Simulation summary

Task: estimate the DFT (r2SCAN) result for NiPd<sub>2</sub>V (I4/mmm, #139).
Answer: fractional change in magnetic moment per fractional change in volume 4.08 and bulk modulus 192 GPa